Calculated properties

VGe2 [P6222], on the lattice of TiGe2; r2SCAN (remark: doubtful); magnetic moment: 0.26 μ_B/atom